β-Mn-type Mo<sub>3</sub>Al<sub>2</sub>C(110) on cubic Mg<sub>2</sub>Sn(110) by r2SCAN+rVV10 (remark: this method failed a lab check: work of separation) -> W<sub>sep</sub> 2.17 J/m²
half-Heusler YNiSb(100) on X<sub>1</sub>-La<sub>2</sub>SiO<sub>5</sub>(010) by r2SCAN+rVV10 -> W<sub>sep</sub> 0.90 J/m², shortest nearest-neighbor distance across the interface 1.91 Å, dipole potential step across the interface 0.90 eV
fcc Ni(100) on tetragonal Ta<sub>2</sub>Se(001) by r2SCAN+rVV10 -> W<sub>sep</sub> 1.62 J/m², shortest nearest-neighbor distance across the interface 2.38 Å, contact potential across the interface 1.42 eV
Sn(100) coating on LaScO<sub>3</sub>(001) (orthorhombic perovskite type) by r2SCAN+rVV10 (remark: this method failed a lab check: a work of adhesion's change between two substrates) -> W<sub>sep</sub> 0.81 J/m², adhesion energy W<sub>ad</sub> (capped at twice the metal's surface energy) 0.81 J/m², Young's contact angle 68 deg
CuPd(110) coating on Si<sub>2</sub>N<sub>2</sub>O(010) (sinoite type) by r2SCAN+rVV10 (remark: this method failed its lab check) -> W<sub>sep</sub> 2.08 J/m², adhesion energy W<sub>ad</sub> (capped at twice the metal's surface energy) 2.08 J/m², Young's contact angle 86 deg
I4/mmm In(001) on P42/mnm SnO2(110) by r2SCAN+rVV10 (remark: this method failed a lab check: work of separation) -> W<sub>sep</sub> 1.28 J/m²
Ag(001) coating on ZnF<sub>2</sub>(100) (rutile type) by r2SCAN+rVV10 (remark: this method failed a lab check: a work of adhesion's change between two substrates) -> W<sub>sep</sub> 0.47 J/m², adhesion energy W<sub>ad</sub> (capped at twice the metal's surface energy) 0.47 J/m², Young's contact angle 130 deg
Fm-3m HfO2(110) on F-43m GaSb(110) by r2SCAN+rVV10 -> W<sub>sep</sub> 0.97 J/m², shortest nearest-neighbor distance across the interface 1.83 Å, dipole potential step across the interface -1.58 eV
D03 Fe<sub>3</sub>Si(111) on hexagonal ScB<sub>2</sub>(0001) by r2SCAN+rVV10 -> W<sub>sep</sub> 5.46 J/m², shortest nearest-neighbor distance across the interface 1.87 Å, contact potential across the interface -1.89 eV
zinc-blende AlSb(100) on orthorhombic As<sub>2</sub>O<sub>5</sub>(100) by r2SCAN+rVV10 -> W<sub>sep</sub> 2.88 J/m², shortest nearest-neighbor distance across the interface 1.72 Å, dipole potential step across the interface -1.09 eV
In(101) coating on HfO<sub>2</sub>(210) (polar orthorhombic hafnia structure) by r2SCAN+rVV10 (remark: this method failed a lab check: a work of adhesion's change between two substrates) -> W<sub>sep</sub> 0.75 J/m², adhesion energy W<sub>ad</sub> (capped at twice the metal's surface energy) 0.75 J/m², Young's contact angle 63 deg
orthorhombic Cd<sub>2</sub>GeAs<sub>4</sub>(001) on tetragonal WO<sub>3</sub>(001) by r2SCAN+rVV10 -> W<sub>sep</sub> 0.31 J/m², shortest nearest-neighbor distance across the interface 1.78 Å, dipole potential step across the interface -1.88 eV
orthorhombic AlInN<sub>2</sub>(010) [wurtzite (10-10)] on monoclinic Nb<sub>2</sub>O<sub>5</sub>(100) by r2SCAN+rVV10 -> W<sub>sep</sub> 1.37 J/m², shortest nearest-neighbor distance across the interface 2.08 Å, dipole potential step across the interface -1.26 eV
Ba(110) coating on C-terminated Ti<sub>3</sub>AlC(111) (antiperovskite type) by r2SCAN+rVV10 -> W<sub>sep</sub> 2.02 J/m², adhesion energy W<sub>ad</sub> (capped at twice the metal's surface energy) 0.80 J/m², Young's contact angle 0 deg, interface distance d<sub>int</sub> 1.85 Å
tetragonal Cu<sub>2</sub>HgGeS<sub>4</sub>(110) on cubic SrSe(100) by r2SCAN+rVV10 -> W<sub>sep</sub> 0.55 J/m², shortest nearest-neighbor distance across the interface 2.36 Å, dipole potential step across the interface 1.23 eV
tetragonal YSi<sub>2</sub>(001) on hexagonal CdS(10-10) by r2SCAN+rVV10 (remark: this method failed a lab check: work of separation) -> W<sub>sep</sub> 0.71 J/m²